We ran PBE+D3(BJ) on RbKH4N2 [Pm] (-1.5% uniaxial strain along [100]) and found that its hole eff. mass (directional harmonic avg.) is 1.482 m0.